Calculated properties

alpha-Al2O3 (space group R-3c, rhombohedral), nearest-neighbor Ga_Al–Si_Al pair, charge -1, atom: O with 1 Si at 1.79 Å and 2 Al at 1.82 to 1.86 Å, 1.8 Å from the defect by DFT (r2SCAN) => Bader charge of O (ground state) -1.65 e, change in the Bader charge of O (from the perfect crystal) 0.03 e
m-HfO2, nearest-neighbor Sn_Hf–Ti_Hf pair, in the q = 0 charge state by DFT (r2SCAN) => Bader charge of O (one atom 3.1 Å from the defect's centre) -1.34 e, Bader charge of Hf (one atom 3.2 Å from the defect's centre) 2.65 e, Bader charge of O (mean over 2 atoms 3.3 Å from the defect's centre) -1.33 e, Bader charge of O (one atom 3.8 Å from the defect's centre) -1.32 e, Bader charge of O (one atom 4.0 Å from the defect's centre) -1.34 e, Bader charge of Hf (one atom 4.4 Å from the defect's centre) 2.65 e
SiO2(101) (α-cristobalite, single SiOH: 4.9 nm⁻²), O atom (in C2H7NOSb; bonded to H and Sb; accepting an H bond from O) of the adsorbed product of the step O-Sb(NMe2)2* + H2O → O-Sb(NMe2)(OH)* + HNMe2 (earlier: Sb(NMe2)3 binds at O-H and loses NMe2 as HNMe2), surface concentration Γ = 0.61 nm⁻² by r2SCAN on r2SCAN+rVV10 geometries (remark: the product may have lower forms) => Bader charge of O (ground state) -1.26 e
monoclinic ZrO2 (space group P2_1/c, monoclinic), nearest-neighbor Al_Zr–Ge_Zr pair, charge -1, atom: O with 1 Al at 1.92 Å and 2 Zr at 2.13 to 2.17 Å, 1.9 Å from the defect by DFT (r2SCAN) => Bader charge of O (ground state) -1.41 e, change in the Bader charge of O (from the perfect crystal) -0.05 e
monoclinic Ga2O3, nearest-neighbor Hf_Ga–H_i pair, charge state 0, at the Ga site coordinated by 6 O at 1.94–2.07 Å by DFT (r2SCAN) => Bader charge of O (mean over 2 atoms 1.8 Å from the defect's centre) -1.29 e, Bader charge of Ga (mean over 2 atoms 2.3 Å from the defect's centre) 1.89 e, Bader charge of O (one atom 2.4 Å from the defect's centre) -1.33 e, Bader charge of O (one atom 2.5 Å from the defect's centre) -1.31 e, Bader charge of O (one atom 2.6 Å from the defect's centre) -1.29 e, Bader charge of O (one atom 2.8 Å from the defect's centre) -1.30 e